Relaxed structures from a DFT study of an N vacancy near the interface of amorphous Al2O3 on amorphous Si3N4

They can include metastable forms and reference structures, such as a clean host or a free molecule. Learned potentials proposed many of the starting structures, and made any amorphous part.

A periodic cell (Al52N71O78Si54, charge +2, net moment 1 μB), relaxed in r2SCAN:
255
Lattice="11 0 0 0 11 0 0 0 22.616" pbc="T T T"
Si 0.879 6.148 0.126
Si 5.924 1.088 0.249
O 0.125 4.685 0.246
N 6.631 2.664 0.257
N 4.561 4.831 0.278
N 10.775 1.882 0.4
O 0.013 7.462 0.511
N 0.117 10.192 0.462
Si 10.141 8.824 0.739
Al 1.996 9.864 0.722
N 2.328 3.175 0.78
Si 6.035 4.192 0.773
Al 8.847 2.34 0.889
O 8.6 0.555 1.036
Si 3.203 1.691 1.065
N 2.193 5.978 1.176
N 6.71 9.355 1.191
Si 3.177 4.588 1.251
N 1.999 0.567 1.384
Si 3.269 7.284 1.363
Si 0.316 0.62 1.511
N 8.787 5.974 1.761
Si 7.304 10.886 1.825
N 2.403 8.623 2.002
N 4.677 7.051 2.34
Si 5.765 8.486 2.313
N 9.561 8.85 2.329
N 6.459 4.646 2.371
N 4.129 1.864 2.535
N 8.856 3.031 2.619
Si 8.608 7.447 2.646
Si 8.178 4.625 2.746
N 3.711 4.51 2.962
N 4.721 9.68 2.967
N 10.896 0.299 3.146
Si 5.137 5.509 3.132
N 6.997 7.772 3.201
Si 4.527 0.366 3.295
Si 3.108 9.235 3.415
Si 9.603 10.118 3.541
N 7.984 10.81 3.51
Si 3.429 2.979 3.701
N 1.712 2.534 3.944
N 2.865 10.967 3.921
Si 1.295 0.852 4.06
N 0.31 5.032 4.335
N 8.962 7.05 4.268
Si 8.946 2.908 4.378
N 8.602 4.623 4.493
N 5.561 0.703 4.562
Si 7.091 6.901 4.632
N 5.765 5.804 4.737
Si 7.186 0.418 4.921
Si 9.871 5.734 4.896
Si 0.749 3.515 5.021
N 2.751 8.788 5.072
N 9.941 9.48 5.126
N 7.721 2.097 5.269
N 4.052 2.826 5.333
N 10.337 2.639 5.444
Si 2.731 10.468 5.644
N 1.163 0.187 5.654
Si 9.156 8.054 5.794
Si 4.909 1.434 5.936
N 7.43 7.614 6.091
N 10.155 6.729 6.279
N 7.185 10.372 6.34
Si 10.85 10.385 6.313
Si 5.268 5.596 6.394
N 1.529 3.778 6.505
Si 2.935 7.826 6.452
N 3.819 0.317 6.623
Si 3.216 3.495 6.689
N 4.626 7.3 6.708
Si 7.229 2.926 6.758
N 9.765 0.499 7.04
N 3.829 5.016 7.014
N 6.064 1.698 7.187
Si 10.082 2.151 7.166
N 6.317 4.407 7.207
N 1.823 6.728 7.192
Si 7.056 8.805 7.178
Si 8.37 10.742 7.524
Si 0.155 6.538 7.601
N 8.777 8.999 7.612
N 0.416 9.411 7.596
N 8.671 2.913 7.775
N 3.135 9.022 7.769
N 3.505 2.557 8.105
Si 3.525 0.861 8.232
Si 0.884 3.956 8.152
Si 2.946 5.87 8.226
Si 4.508 8.054 8.238
N 0.289 2.397 8.445
N 10.695 5.093 8.477
N 6.109 8.525 8.612
Si 10.139 8.877 8.627
Si 1.792 9.672 8.616
N 2.036 0.339 8.8
Si 6.27 1.158 8.83
N 7.604 0.053 9.02
Si 6.07 4.106 9.004
N 2.172 4.625 9.048
N 10.666 7.39 8.994
N 4.772 0.522 9.385
Si 8.332 3.304 9.45
N 3.782 6.937 9.369
N 7.532 4.875 9.541
N 6.746 2.597 9.552
Si 3.28 3.456 9.588
Si 1.192 1.554 9.686
N 4.688 4.348 9.967
Si 10.581 6.053 9.978
N 9.888 9.823 9.96
N 1.58 9.168 10.247
Si 6.147 8.48 10.347
Si 8.362 10.367 10.438
N 2.341 2.482 10.616
Al 3.035 8.137 10.727
N 9.384 3.134 10.796
O 6.28 6.776 10.834
Si 7.664 5.776 10.894
O 9.216 6.227 10.941
N 4.656 9.136 10.879
Si 0.282 10.074 10.949
N 0.259 0.86 10.956
Si 4.558 10.884 10.968
Al 4.578 5.808 11.068
O 0.735 5.926 11.066
N 7.458 9.086 11.215
Si 9.833 1.645 11.549
N 8.616 0.509 11.631
O 3.212 0.155 11.899
O 3.434 6.907 11.948
N 5.664 0.445 12.143
Al 2.644 1.798 12.314
Al 9.23 4.042 12.424
O 7.655 4.997 12.42
O 10.956 9.611 12.414
O 4.97 5.165 12.794
Al 0.949 5.818 12.774
Al 7.356 0.329 12.89
Al 7.308 8.473 12.997
O 3.987 2.784 13.079
O 9.814 2.358 13.168
O 10.562 4.746 13.273
Al 5.346 1.778 13.448
O 1.988 4.455 13.353
Al 4.773 10.245 13.436
Al 4.287 7.281 13.488
O 6.152 7.255 13.471
O 1.423 1.724 13.704
O 1.16 7.227 13.689
Al 9.944 9.718 13.739
Al 6.489 5.499 13.817
O 8.884 8.265 13.809
O 7.084 1.795 13.929
Al 0.62 3.382 13.919
Al 3.683 4.411 13.944
O 3.912 8.885 13.932
O 6.617 9.859 13.912
O 8.745 10.915 14.225
O 4.484 0.607 14.501
Al 8.805 1.718 14.834
O 3.819 6.168 14.775
O 0.289 9.861 14.896
Al 1.005 0.542 15.041
Al 0.902 8.199 15.025
O 7.866 5.968 15.07
O 5.957 4.282 15.152
Al 8.829 7.409 15.403
O 8.753 3.426 15.486
Al 7.471 10.262 15.572
O 10.504 1.252 15.702
O 0.555 3.572 15.696
O 3.397 3.671 15.659
O 10.543 7.385 15.953
O 2.334 0.136 16.114
Al 4.247 0.27 16.217
Al 7.473 4.572 16.18
Al 3.117 6.759 16.246
O 2.211 8.274 16.204
O 8.117 8.763 16.338
O 8.168 0.859 16.419
Al 4.958 3.463 16.509
O 6.026 10.677 16.468
Al 10.066 3.576 16.649
O 1.773 5.672 16.602
Al 1.985 3.916 16.691
O 4.886 1.764 16.915
Al 0.182 6.28 17.18
Al 6.63 1.314 17.293
Al 2.325 9.716 17.266
Al 9.921 0.798 17.352
O 6.831 3.194 17.363
O 9.787 5.188 17.354
O 6.825 5.674 17.559
O 4.182 6.816 17.64
O 3.97 10.116 17.607
O 9.603 2.477 17.961
O 4.559 4.162 18.103
O 9.541 10.186 18.084
Al 5.872 6.969 18.218
Al 8.212 8.934 18.226
O 1.531 3.4 18.324
O 6.384 8.605 18.318
O 0.492 0.782 18.368
O 1.328 9.242 18.596
Al 5.433 10.105 18.604
O 6.744 0.376 18.831
Al 6.323 4.339 18.757
O 0.812 6.42 18.806
O 8.976 7.439 18.858
Al 3.683 6.185 19.267
Al 10.977 10.259 19.278
Al 1.497 1.883 19.424
Al 9.208 5.753 19.384
Al 9.227 3.148 19.516
O 7.928 4.463 19.614
O 3.293 1.768 19.729
Al 4.035 3.352 19.653
O 10.366 4.45 19.773
O 5.4 6.113 19.819
Al 1.284 7.8 19.849
Al 1.123 4.78 19.899
O 2.966 4.774 19.994
O 3.098 7.691 19.964
O 5.717 3.407 20.206
O 7.987 9.421 20.169
O 4.551 10.145 20.155
Al 7.928 0.303 20.266
O 9.801 0.23 20.45
O 8.151 2.083 20.373
O 10.879 8.764 20.43
Al 9.236 8.144 20.636
O 1.429 0.503 20.724
O 1.069 3.115 20.913
Al 3.369 0.315 20.957
O 1.151 6.279 21.149
O 9.122 6.414 21.115
Al 4.11 8.674 21.14
Al 7.237 3.387 21.223
O 5.906 8.055 21.43
O 6.768 0.106 21.706
Al 10.945 0.467 21.694
Al 5.351 6.314 21.813
O 2.885 9.736 21.876
Al 7.076 9.27 21.999
O 6.87 5.264 22.244
O 8.81 3.721 22.273
O 8.862 8.709 22.334
N 4.254 1.108 22.465
O 3.895 7.419 22.456
Si 0.821 3.212 22.556
Al 8.741 5.467 22.564

A periodic cell (Al52N71O78Si54, charge +2, net moment 1 μB), relaxed in r2SCAN:
255
Lattice="11 0 0 0 11 0 0 0 22.616" pbc="T T T"
Si 5.864 1.076 0.169
Si 0.858 6.18 0.181
N 6.617 2.631 0.282
O 0.111 4.712 0.266
N 4.524 4.822 0.264
N 10.749 1.903 0.446
N 0.125 10.232 0.462
O 10.998 7.514 0.615
Si 10.132 8.887 0.671
Al 2.012 9.868 0.73
N 2.307 3.179 0.795
Si 5.993 4.178 0.759
Al 8.787 2.373 0.965
O 8.514 0.578 1.067
Si 3.212 1.705 1.056
N 2.192 6.003 1.199
Si 3.149 4.591 1.265
N 6.708 9.314 1.289
N 2.026 0.57 1.365
Si 3.292 7.292 1.389
Si 0.363 0.655 1.528
N 8.771 6.049 1.63
N 2.45 8.649 2.014
Si 7.848 10.401 1.959
N 9.294 9.149 2.187
N 6.438 4.677 2.327
N 4.682 7.021 2.392
N 4.154 1.825 2.526
Si 5.834 8.374 2.483
Si 8.152 4.751 2.644
Si 8.682 7.468 2.609
N 8.838 3.173 2.675
N 3.705 4.466 2.948
N 4.79 9.606 3.092
N 10.975 0.316 3.167
Si 5.103 5.462 3.152
Si 4.569 0.326 3.314
N 7.107 7.534 3.289
Si 3.144 9.206 3.46
N 8.105 10.824 3.627
Si 3.432 2.943 3.711
Si 9.732 10.193 3.658
N 2.909 10.937 3.942
N 1.741 2.503 3.96
N 9.629 7.3 3.958
Si 1.367 0.854 4.104
N 0.389 4.929 4.081
Si 8.877 3.127 4.427
N 8.441 5.051 4.402
N 5.608 0.728 4.556
Si 10.198 5.861 4.633
Si 7.2 6.464 4.681
N 5.685 5.666 4.769
Si 7.221 0.474 4.969
Si 0.735 3.585 4.96
N 2.727 8.765 5.095
N 10.07 9.53 5.176
N 7.676 2.232 5.268
N 4.059 2.812 5.343
N 10.255 2.802 5.468
Si 9.363 7.991 5.557
N 1.213 0.216 5.699
Si 2.76 10.44 5.684
Si 4.928 1.432 5.94
N 7.654 7.52 5.926
N 10.264 6.688 6.172
N 7.224 10.338 6.315
Si 5.199 5.55 6.416
Si 10.897 10.441 6.392
N 1.507 3.729 6.498
Si 2.927 7.793 6.466
N 3.861 0.298 6.632
Si 3.178 3.462 6.692
N 4.628 7.265 6.68
Si 7.201 2.948 6.806
N 9.745 0.533 7.029
N 3.784 4.98 7.045
Si 7.194 8.689 7.061
N 6.088 1.673 7.193
Si 10.051 2.193 7.171
N 6.293 4.417 7.245
N 1.825 6.717 7.227
Si 8.37 10.716 7.538
Si 0.142 6.493 7.563
N 8.792 9.015 7.65
N 0.442 9.434 7.638
N 8.643 2.922 7.807
N 3.161 9.007 7.766
N 3.514 2.542 8.115
Si 0.883 3.928 8.136
Si 3.545 0.852 8.238
Si 4.551 8.03 8.207
Si 2.928 5.846 8.256
N 0.271 2.378 8.461
N 10.688 5.064 8.463
N 6.183 8.445 8.526
Si 10.15 8.862 8.628
Si 1.824 9.658 8.636
N 2.061 0.326 8.813
Si 6.285 1.147 8.844
N 7.625 0.067 9.041
Si 6.056 4.104 9.039
N 10.648 7.358 8.952
N 2.152 4.598 9.07
N 4.787 0.512 9.385
N 3.809 6.922 9.358
Si 8.316 3.289 9.477
N 6.727 2.591 9.575
Si 3.275 3.437 9.598
N 7.525 4.859 9.568
Si 1.192 1.538 9.685
N 4.673 4.337 9.992
Si 10.586 6.036 9.956
N 9.914 9.793 9.981
Si 6.19 8.458 10.278
N 1.605 9.147 10.261
Si 8.386 10.348 10.44
N 2.349 2.451 10.626
Al 3.072 8.127 10.704
N 9.373 3.107 10.815
O 6.292 6.769 10.836
N 4.696 9.123 10.816
Si 7.673 5.774 10.905
O 9.23 6.203 10.942
N 0.274 0.842 10.97
Si 0.303 10.051 10.963
Si 4.586 10.866 10.953
Al 4.586 5.809 11.071
O 0.737 5.933 11.056
N 7.47 9.067 11.193
Si 9.846 1.624 11.563
N 8.646 0.469 11.66
O 3.249 0.114 11.931
O 3.447 6.914 11.946
N 5.676 0.45 12.133
Al 2.645 1.768 12.319
Al 9.227 4.036 12.425
O 7.659 5.001 12.436
O 10.993 9.6 12.438
O 4.967 5.159 12.802
Al 0.941 5.817 12.764
Al 7.356 0.328 12.891
Al 7.288 8.476 12.977
O 3.979 2.778 13.082
O 9.821 2.352 13.185
O 10.557 4.744 13.269
Al 5.348 1.784 13.438
O 1.98 4.454 13.351
Al 4.731 10.267 13.412
Al 4.282 7.287 13.491
O 6.143 7.256 13.477
O 1.421 1.716 13.713
O 1.156 7.21 13.705
Al 9.927 9.728 13.723
Al 6.48 5.502 13.819
O 8.867 8.272 13.798
O 7.084 1.803 13.926
Al 0.613 3.38 13.916
Al 3.673 4.409 13.939
O 3.906 8.892 13.931
O 6.604 9.864 13.9
O 8.734 10.919 14.243
O 4.482 0.617 14.5
Al 8.796 1.725 14.836
O 3.805 6.173 14.776
O 0.257 9.863 14.911
Al 0.984 0.54 15.045
Al 0.876 8.202 15.021
O 7.849 5.972 15.085
O 5.939 4.283 15.161
Al 8.811 7.419 15.391
O 8.737 3.433 15.502
Al 7.449 10.267 15.558
O 10.491 1.265 15.713
O 0.535 3.589 15.697
O 3.375 3.68 15.665
O 10.521 7.381 15.957
O 2.314 0.137 16.116
Al 4.227 0.269 16.211
Al 7.449 4.571 16.183
Al 3.096 6.767 16.239
O 2.18 8.277 16.211
O 8.101 8.773 16.328
O 8.149 0.866 16.425
Al 4.933 3.464 16.513
O 6.009 10.676 16.474
O 1.759 5.683 16.631
Al 10.053 3.581 16.66
Al 1.963 3.925 16.695
O 4.863 1.763 16.916
Al 0.169 6.296 17.195
Al 6.607 1.314 17.292
Al 2.299 9.719 17.271
Al 9.894 0.803 17.352
O 6.805 3.192 17.369
O 9.776 5.192 17.39
O 6.806 5.67 17.573
O 4.159 6.819 17.64
O 3.948 10.112 17.602
O 9.582 2.482 17.972
O 4.534 4.165 18.114
O 9.517 10.198 18.099
Al 5.847 6.966 18.218
Al 8.188 8.941 18.201
O 1.492 3.412 18.326
O 6.362 8.601 18.31
O 0.464 0.788 18.37
O 1.31 9.251 18.616
Al 5.414 10.103 18.59
O 6.716 0.381 18.834
Al 6.302 4.327 18.761
O 0.775 6.425 18.837
O 8.964 7.45 18.825
Al 9.194 5.748 19.331
Al 3.653 6.181 19.26
Al 10.958 10.274 19.294
Al 1.466 1.898 19.411
Al 9.202 3.144 19.528
O 7.907 4.457 19.615
O 3.258 1.77 19.696
Al 4.004 3.354 19.66
O 10.336 4.449 19.802
O 5.366 6.121 19.826
Al 1.086 4.795 19.931
Al 1.259 7.81 19.872
O 2.929 4.78 20.006
O 3.074 7.682 19.977
O 7.96 9.423 20.146
O 4.529 10.139 20.147
O 5.689 3.398 20.214
Al 7.911 0.291 20.254
O 8.121 2.076 20.383
O 9.78 0.237 20.477
O 10.849 8.775 20.45
Al 9.2 8.151 20.59
O 1.399 0.513 20.714
Al 3.324 0.314 20.92
O 1.04 3.121 20.94
O 9.089 6.431 21.072
Al 4.088 8.67 21.138
Al 7.212 3.382 21.23
O 1.108 6.327 21.198
O 5.894 8.053 21.447
O 6.749 0.071 21.714
Al 10.934 0.518 21.705
Al 5.318 6.298 21.802
O 2.863 9.736 21.863
Al 7.035 9.26 22.027
O 6.833 5.22 22.196
O 8.783 3.714 22.298
O 8.836 8.735 22.303
N 4.208 1.161 22.383
Al 8.707 5.47 22.494
O 3.901 7.425 22.477
Si 0.798 3.235 22.586

A periodic cell (Al52N71O78Si54, charge +3), relaxed in r2SCAN:
255
Lattice="11 0 0 0 11 0 0 0 22.616" pbc="T T T"
N 6.543 2.647 0.241
Si 0.867 6.171 0.186
O 0.124 4.697 0.272
N 4.52 4.844 0.252
N 10.779 1.892 0.466
N 0.125 10.228 0.469
O 0.007 7.507 0.619
Si 5.985 4.213 0.747
Si 10.139 8.875 0.675
Al 2.012 9.84 0.717
N 2.334 3.165 0.799
Al 8.898 2.366 1.005
O 8.462 0.612 1.07
Si 3.219 1.69 1.077
N 2.196 5.994 1.211
N 2.052 0.54 1.349
Si 3.159 4.591 1.269
N 6.669 9.445 1.296
Si 3.297 7.287 1.384
Si 0.397 0.635 1.547
N 8.787 6.052 1.64
N 2.449 8.639 2.01
Si 7.905 10.397 1.979
N 9.307 9.154 2.192
N 6.453 4.674 2.311
N 4.7 7.027 2.371
N 4.186 1.787 2.522
Si 5.832 8.405 2.479
Si 8.168 4.749 2.648
Si 8.698 7.468 2.621
N 8.861 3.174 2.688
N 3.732 4.451 2.937
Si 5.118 5.468 3.146
N 4.771 9.606 3.104
N 0.002 0.308 3.182
N 7.113 7.559 3.266
Si 4.537 0.306 3.378
Si 3.122 9.197 3.469
N 8.135 10.834 3.639
Si 3.456 2.933 3.716
Si 9.756 10.192 3.685
N 1.76 2.5 3.959
N 9.63 7.307 3.974
N 2.898 10.927 3.973
N 0.391 4.931 4.084
Si 1.376 0.856 4.15
Si 8.89 3.128 4.442
N 8.443 5.057 4.399
N 5.62 0.722 4.568
Si 10.202 5.864 4.644
Si 7.205 6.481 4.672
N 5.692 5.679 4.758
Si 7.236 0.48 4.981
Si 0.747 3.589 4.963
N 2.705 8.746 5.09
N 10.086 9.524 5.194
N 7.682 2.237 5.271
N 4.077 2.81 5.345
N 10.27 2.796 5.469
Si 9.361 7.995 5.584
N 1.222 0.211 5.736
Si 2.763 10.407 5.734
N 7.646 7.533 5.919
Si 4.942 1.431 5.955
N 10.255 6.68 6.185
N 7.231 10.341 6.319
Si 5.205 5.555 6.412
Si 10.899 10.44 6.417
N 1.518 3.725 6.499
Si 2.913 7.769 6.456
N 3.876 0.298 6.64
Si 3.189 3.462 6.694
N 4.623 7.269 6.668
Si 7.209 2.955 6.811
N 9.743 0.535 7.035
N 3.79 4.984 7.041
Si 7.188 8.695 7.063
N 6.102 1.676 7.199
Si 10.059 2.193 7.18
N 6.299 4.423 7.24
N 1.817 6.704 7.229
Si 8.372 10.715 7.548
Si 0.136 6.483 7.575
N 8.793 9.008 7.649
N 3.143 9.016 7.732
N 0.433 9.429 7.657
N 8.652 2.929 7.807
N 3.526 2.543 8.115
Si 0.892 3.923 8.139
Si 3.553 0.854 8.245
Si 4.542 8.041 8.191
Si 2.931 5.845 8.259
N 0.281 2.373 8.461
N 10.692 5.052 8.471
N 6.173 8.454 8.522
Si 10.143 8.852 8.644
Si 1.82 9.658 8.641
N 2.07 0.323 8.817
Si 6.292 1.152 8.854
N 7.629 0.067 9.048
Si 6.063 4.112 9.038
N 10.638 7.346 8.962
N 2.16 4.594 9.072
N 3.802 6.938 9.345
N 4.794 0.517 9.391
Si 8.324 3.298 9.477
N 6.734 2.6 9.576
Si 3.284 3.436 9.602
N 7.532 4.869 9.563
Si 1.199 1.534 9.688
N 4.678 4.347 9.988
Si 10.59 6.023 9.965
N 9.91 9.783 9.996
Si 6.183 8.46 10.277
N 1.605 9.144 10.264
Si 8.384 10.347 10.45
N 2.359 2.446 10.626
Al 3.071 8.125 10.707
N 9.379 3.108 10.814
O 6.291 6.771 10.836
N 4.691 9.126 10.818
Si 7.673 5.776 10.907
N 0.275 0.841 10.97
O 9.239 6.18 10.961
Si 0.304 10.049 10.969
Si 4.587 10.867 10.956
Al 4.593 5.805 11.083
O 0.748 5.928 11.058
N 7.461 9.068 11.195
Si 9.847 1.626 11.563
N 8.649 0.468 11.668
O 3.254 0.108 11.947
O 3.452 6.913 11.947
N 5.675 0.453 12.135
Al 2.643 1.766 12.322
Al 9.229 4.05 12.415
O 7.65 5 12.437
O 0.01 9.607 12.451
O 4.965 5.149 12.805
Al 0.941 5.815 12.768
Al 7.352 0.326 12.893
Al 7.274 8.478 12.978
O 3.974 2.774 13.088
O 9.823 2.358 13.186
O 10.553 4.751 13.274
Al 5.349 1.785 13.438
O 1.974 4.447 13.352
Al 4.708 10.274 13.407
Al 4.273 7.294 13.497
O 6.133 7.254 13.48
O 1.416 1.715 13.713
O 1.162 7.206 13.711
Al 9.921 9.729 13.719
Al 6.473 5.5 13.817
O 8.86 8.273 13.792
O 7.082 1.803 13.929
Al 0.601 3.377 13.911
Al 3.664 4.406 13.934
O 3.896 8.896 13.945
O 6.594 9.864 13.908
O 8.728 10.918 14.246
O 4.489 0.618 14.51
Al 8.791 1.727 14.824
O 3.798 6.169 14.775
O 0.241 9.86 14.924
Al 0.976 0.537 15.037
Al 0.87 8.201 15.02
O 7.843 5.971 15.086
O 5.936 4.281 15.169
Al 8.808 7.416 15.377
O 8.731 3.433 15.501
Al 7.436 10.264 15.555
O 10.486 1.27 15.709
O 0.528 3.603 15.695
O 3.368 3.678 15.667
O 10.514 7.37 15.956
O 2.304 0.137 16.115
Al 4.214 0.271 16.213
Al 7.446 4.57 16.18
Al 3.098 6.769 16.239
O 2.169 8.272 16.218
O 8.1 8.769 16.325
O 8.142 0.86 16.42
Al 4.926 3.463 16.503
O 6.003 10.66 16.507
Al 10.046 3.577 16.652
Al 1.957 3.925 16.691
O 1.768 5.684 16.668
O 4.864 1.763 16.919
Al 0.164 6.289 17.192
Al 9.884 0.796 17.336
Al 6.607 1.317 17.288
Al 2.283 9.717 17.266
O 6.816 3.187 17.377
O 9.771 5.182 17.41
O 6.813 5.664 17.584
O 4.171 6.82 17.636
O 3.928 10.116 17.608
O 9.577 2.473 17.963
O 4.543 4.166 18.112
O 9.485 10.209 18.128
Al 5.855 6.964 18.22
Al 8.185 8.927 18.181
O 1.489 3.406 18.326
O 6.37 8.6 18.327
O 0.453 0.78 18.362
O 1.294 9.247 18.618
Al 5.418 10.108 18.558
O 6.719 0.394 18.839
Al 6.309 4.314 18.752
O 8.943 7.455 18.849
O 0.712 6.423 18.856
Al 3.655 6.179 19.248
Al 9.225 5.749 19.331
Al 10.953 10.274 19.298
Al 1.455 1.897 19.391
Al 9.201 3.138 19.508
Al 3.994 3.351 19.637
O 7.909 4.461 19.633
O 3.249 1.761 19.693
O 10.335 4.423 19.826
O 5.36 6.13 19.839
Al 1.083 4.791 19.937
Al 1.242 7.806 19.874
O 2.926 4.778 19.992
O 3.059 7.676 19.959
O 4.527 10.135 20.135
Al 7.952 0.299 20.204
O 5.688 3.376 20.217
O 7.943 9.438 20.203
O 8.128 2.091 20.399
O 9.786 0.25 20.484
O 10.837 8.78 20.465
Al 9.187 8.148 20.604
O 1.384 0.499 20.695
Al 3.262 0.267 20.866
O 1.057 3.107 20.948
O 9.11 6.422 21.083
Al 4.078 8.66 21.12
Al 7.25 3.453 21.216
O 1.114 6.316 21.204
O 5.891 8.067 21.478
O 6.723 0.129 21.66
Al 10.939 0.511 21.714
Al 5.309 6.311 21.79
O 2.833 9.716 21.832
Al 7.036 9.285 22.024
O 6.841 5.216 22.179
O 8.824 8.718 22.333
N 4.164 1.115 22.352
Si 5.793 1.265 22.361
O 8.768 3.704 22.362
Al 8.734 5.473 22.513
O 3.877 7.423 22.46
Si 0.825 3.227 22.589
